Computed values

Ta3C2 in R-3m was studied in r²SCAN, where its density equals 14.81 g/cm³, its cohesive energy equals 8.53 eV/atom and its states at Fermi level equals 0.245 per eV per atom.
MgBeS2 in P41212 was studied in r²SCAN+rVV10, where its density equals 2.17 g/cm³, its energy above competing phases equals 107 meV/atom and its cohesive energy equals 4.33 eV/atom.